Simulation summary

Task: estimate the r2SCAN meta-GGA result for CoMo2As3 in No. 11.
Answer: shear modulus of elasticity 82 GPa and elastic modulus 206 GPa

Q: What does r2SCAN meta-GGA give for WRe2C2 in P63/mmc?
A: The shear modulus of elasticity is 281 GPa and the elastic modulus is 689 GPa.

Task: estimate the r²SCAN+rVV10 result for BiMg2KTe in No. 62.
Answer: shear modulus of elasticity 15 GPa and elastic modulus 37 GPa

Q: What does r²SCAN+rVV10 give for CdSe2O5 in No. 14?
A: The shear modulus of elasticity is 10 GPa and the elastic modulus is 26 GPa.

Q: What does r²SCAN+U give for TaNiLaSrO6 in No. 7?
A: The shear modulus of elasticity is 75 GPa and the elastic modulus is 195 GPa.

Task: estimate the r²SCAN+rVV10 result for Ag5Cu3Pt8 in No. 166.
Answer: shear modulus of elasticity 69 GPa and elastic modulus 187 GPa

Task: estimate the r²SCAN+rVV10 result for NaBa2La5Zn18Si6 in P4/mmm.
Answer: shear modulus of elasticity 27 GPa and elastic modulus 67 GPa

Q: What does r²SCAN+rVV10 give for CdLi2Te2 in No. 160?
A: The shear modulus of elasticity is 11.6 GPa and the elastic modulus is 30.4 GPa.

Task: estimate the r2SCAN meta-GGA result for Cr2CoO4 spinel.
Answer: shear modulus of elasticity 83 GPa and elastic modulus 218 GPa

Task: estimate the r2SCAN meta-GGA result for OsSi2P4 in Pc.
Answer: shear modulus of elasticity 111 GPa and elastic modulus 268 GPa

Q: What does r2SCAN meta-GGA give for MoWMg2N4 in No. 187?
A: The shear modulus of elasticity is 208 GPa and the elastic modulus is 498 GPa.

Q: What does r2SCAN meta-GGA give for ZrHf2C3 in No. 164?
A: The shear modulus of elasticity is 187 GPa and the elastic modulus is 445 GPa.

Q: What does r2SCAN meta-GGA give for NbTaSi in No. 69?
A: The shear modulus of elasticity is 116 GPa and the elastic modulus is 296 GPa.

Q: What does r²SCAN+U+rVV10 give for Cu3BaO4 in No. 65?
A: The shear modulus of elasticity is 41 GPa and the elastic modulus is 108 GPa.

Task: estimate the r2SCAN meta-GGA result for Al6MoNb in No. 65.
Answer: shear modulus of elasticity 102 GPa and elastic modulus 247 GPa

Q: What does r2SCAN meta-GGA give for Pd16BeBi7 in P-1?
A: The shear modulus of elasticity is 21 GPa and the elastic modulus is 59 GPa.

Q: What does r²SCAN+rVV10 give for Ca4CdO5 in I4/m?
A: The shear modulus of elasticity is 77 GPa and the elastic modulus is 191 GPa.

Task: estimate the r2SCAN meta-GGA result for GaNi6Si in No. 123.
Answer: shear modulus of elasticity 109 GPa and elastic modulus 281 GPa

Q: What does r²SCAN+U give for Ti2Ni2K2O7 in No. 162?
A: The shear modulus of elasticity is 53 GPa and the elastic modulus is 136 GPa.

Q: What does r2SCAN meta-GGA give for HfB4O8 in No. 15?
A: The shear modulus of elasticity is 115 GPa and the elastic modulus is 283 GPa.

Q: What does r2SCAN meta-GGA give for Au2InAl2Sn in Cmc21?
A: The shear modulus of elasticity is 48 GPa and the elastic modulus is 123 GPa.

Task: estimate the r2SCAN meta-GGA result for InTl3O6 in No. 206.
Answer: shear modulus of elasticity 40 GPa and elastic modulus 109 GPa

Q: What does r2SCAN meta-GGA give for TaHf2AlO8 in No. 3?
A: The shear modulus of elasticity is 81 GPa and the elastic modulus is 212 GPa.

Task: estimate the r2SCAN meta-GGA result for Ti2GaGeTe2 in No. 115.
Answer: shear modulus of elasticity 62 GPa and elastic modulus 149 GPa